First-principles data

At the transition-state theory on rev-vdW-DF2//r2SCAN+rVV10 (no better than guessing on published processes) level, the initial uptake of HfCl4 after the inhibitor (dimethylamino)trimethylsilane (100 Pa; a layer with a one-molecule gap in each cell wherever it stays) on Cu(111) (bare) versus β-phase Si3N4(0001) terminated by OH at 6.0 per nm² and NH at 6.0 per nm² (precursor at 10 Pa) (remark: this method missed its lab check on sticking probabilities; first steps on ideal surfaces, not a film's selectivity; the limits are for a further step that takes 1 s or no time; the slab has a lower form; this approach missed its lab check on selectivity; uptake on hydroxylated Si3N4 is rough) shows a lower limit of the base-10 logarithm of the rate of uptake on Cu(111) relative to that on hydroxylated Si3N4 at 150 °C of -8.8, a lower limit of the base-10 logarithm of the rate of uptake on Cu(111) relative to that on hydroxylated Si3N4 at 250 °C of -10.2, a lower limit of the base-10 logarithm of the rate of uptake on Cu(111) relative to that on hydroxylated Si3N4 at 350 °C of -7.2, an upper limit of log10(uptake rate on Cu(111) / uptake rate on hydroxylated Si3N4) at 150 °C of 0.0, an upper limit of log10(uptake rate on Cu(111) / uptake rate on hydroxylated Si3N4) at 250 °C of 3.8 and an upper limit of log10(uptake rate on Cu(111) / uptake rate on hydroxylated Si3N4) at 350 °C of 3.8.